* Al2NP in Pmm2: MVS DOS near E$_{F}$ (about ±0.4 eV) 0.029 states/eV per atom
* ordered Ba$_{0.25}$Ca$_{0.75}$ZnGe in C2/m, uniaxial strain ∥ [001]: -1.6%: hybrid DFT (HSE06) DOS near E$_{F}$ (about ±0.4 eV) 0.139 states/eV per atom, strain energy 2.429 meV per atom, uniaxial normal stress (compression negative) -2.056 GPa
* 1T-palladium diselenide: HSE12 DOS near E$_{F}$ (about ±0.4 eV) 0.258 states/eV per atom
* Ti$_{5}$SnIn$_{2}$O$_{2}$ in I4/mmm: MGGAC DOS near E$_{F}$ (about ±0.4 eV) 0.797 states/eV per atom